DFT results

Ga3AlAs4 (space group R3m) (+1.5% uniaxial strain along [1-100]) was studied in GGA-PBEsol, where its electron effective mass equals 0.04 m₀.

Within GGA-PBEsol, orthorhombic MgZn2Se3 (space group No. 44) (ε = +4.5% along [001], all other strain components zero) is found to have an electron effective mass of 0.12 m₀.

Within r²SCAN, trigonal ordered Zn0.5Cd0.5Se (space group No. 156) (+2.4% equibiaxial strain in (0001)) is found to have an electron effective mass of 0.10 m₀.

rhombohedral GaAlO3 (space group No. 155) was studied in GGA-PBEsol, where its electron effective mass equals 0.31 m₀.

h-boron nitride (space group No. 194) was studied in rev-vdW-DF2, where its electron effective mass equals 0.52 m₀.

tetragonal ordered Ba0.5Sr0.5HfO3 (space group No. 123) (under 4.5 GPa) was studied in GGA-PBEsol, where its electron effective mass equals 0.45 m₀.

wurtzite-stannite MgCu2SiSe4 was studied in revTPSS, where its electron effective mass equals 0.15 m₀.

Within GGA-PBEsol, tetragonal ordered Hf0.5Zr0.25Ti0.25S2 (space group No. 111) (remark: doubtful) is found to have an electron effective mass of 0.57 m₀.

monoclinic ordered Al0.25In0.75P0.25As0.75 (space group No. 6) (under 4.5 GPa) was studied in LAK, where its electron effective mass equals 0.11 m₀.

Si2N2O (space group Cmc21) (-4.5% biaxial strain in the (010) plane, other dimensions held) was studied in GGA-PBEsol, where its electron effective mass equals 0.47 m₀.

orthorhombic Ba3Ti2SnO9 (space group No. 65) was studied in r²SCAN (remark: doubtful), where its electron effective mass equals 2.18 m₀.

monoclinic ordered Zr0.5Ti0.5O2 (space group No. 12) (-1% equibiaxial strain in (001)) was studied in GGA-PBE, where its electron effective mass equals 0.79 m₀.

Within rev-vdW-DF2, tetragonal Lu2CH2 (space group No. 119) (at the lattice parameters of Y2CH2) is found to have an electron effective mass of 1.55 m₀.

orthorhombic ordered AlP0.8As0.2 (space group No. 44) (ε_[100] = -1%, uniaxial) was studied in GGA-PBEsol (remark: doubtful), where its electron effective mass equals 0.32 m₀.

rutile titanium dioxide was studied in LDA (remark: doubtful), where its electron effective mass equals 0.79 m₀. Measurements on TiO2 (anatase, I41/amd) find an electron mass of 1 m_e (single crystal).

SrMg2As2 (space group P-3m1) was studied in PBEsol+D3(BJ), where its electron effective mass equals 0.35 m₀.